DFT results

According to PET-OMat-S (machine-learned potential), Tl₂AgMnTe₄ [I-42m] (remark: without LO-TO splitting) has an ω_max(Γ) of 191 1/cm.